Simulation summary

Compound & Symmetry & System & Method & Result \\
\hline
Gd3N2Br3 & P2_1/m & - & r2SCAN+rVV10 & volume 24 Å³/atom \\
Be2ScF7 & C2/m & - & r²SCAN & magnetic moment 0.0 μB/atom \\
HfNb3Co8 & R3m & - & r²SCAN & formation energy -0.1 eV/atom \\
BaMo6Se2S6 & R-3 & - & PBE & volume 21 Å³/atom \\
HeMn2F6 & C2 & - & r2SCAN+U & volume 13 Å³/atom \\
GdO(OH) & P2_1/m & - & r²SCAN & calculated band gap 4.4 eV \\
CrAsO4 & I4_1md & - & PBE0 & calculated least direct gap 3.69 eV; density 5.57 g/cm³ \\
MnNiGe & F-43m & transition: Curie & PBE force theorem, Monte Carlo & Curie temperature by the force theorem 749 K \\